At the MACE-MPA-0+D3(BJ) (machine-learned potential) level, KNa4CuO2Se (space group P4/mmm, No. 123) (remark: without LO-TO splitting) shows a highest optical phonon frequency at Γ of 647 cm^-1. At the SevenNet-l3i5 (machine-learned potential) level, Ti2Ag (space group I4/mmm) (-1.5% uniaxial strain along [001], other dimensions held) (remark: without LO-TO splitting) shows a highest optical phonon frequency at Γ of 278 cm^-1. At the optB88-vdW level, NiSn (space group P213) (remark: without LO-TO splitting) shows a highest optical phonon frequency at Γ of 190 cm^-1. According to MACE-MPA-0 (machine-learned potential), VRuRhZn (space group F-43m, No. 216) (remark: without LO-TO splitting) has a highest optical phonon frequency at Γ of 226 cm^-1. At the MACE-MPA-0 (machine-learned potential) level, Na2PbSe2O8 (space group R-3m, No. 166) (remark: without LO-TO splitting) shows a highest optical phonon frequency at Γ of 823 cm^-1. According to r2SCAN, Ba4N2HBr (space group R-3m) (-0.75% biaxial strain in the (0001) plane) (remark: without LO-TO splitting) has a highest optical phonon frequency at Γ of 735 cm^-1. According to r2SCAN, AuMg5 (space group P-62m, No. 189) (remark: without LO-TO splitting) has a highest optical phonon frequency at Γ of 302 cm^-1. According to r2SCAN+D3(BJ), Li3PS4 (space group I-42m) (remark: without LO-TO splitting) has a highest optical phonon frequency at Γ of 541 cm^-1. At the PBEsol level, BaSr2Y (space group P4/mmm, No. 123) (remark: without LO-TO splitting) shows a highest optical phonon frequency at Γ of 118 cm^-1. According to HSE06, MgZnSi2As4 (space group Pc) (remark: without LO-TO splitting) has a highest optical phonon frequency at Γ of 415 cm^-1. According to PET-MAD-S 1.6+D3(BJ) (machine-learned potential), P4Se4Br3Cl (space group Cm, No. 8) (remark: without LO-TO splitting) has a highest optical phonon frequency at Γ of 437 cm^-1. According to PET-OMat-S (machine-learned potential), VW2MoSi8 (space group Pmmm) (remark: without LO-TO splitting) has a highest optical phonon frequency at Γ of 447 cm^-1.